Calculated properties

When a free-standing (-111) slab of monoclinic (P21/c) Hf<sub>0.5</sub>Zr<sub>0.5</sub>O<sub>2</sub> with 5 cation layers (alternating Hf/Zr layers, coverage of 3 HCl per 44 Å² surface cell on each side) is calculated with r2SCAN+rVV10 (remark: not checked against measurements), the surface stress σ<sub>s</sub> parallel to the 6.73 Å side of the cell (+ tensile, − compressive) is -2.78 N/m, the tension-positive surface stress at right angles to the cell's 6.73 Å side is -2.93 N/m and the surface shear stress magnitude along the 6.73 Å cell vector is 0.42 N/m.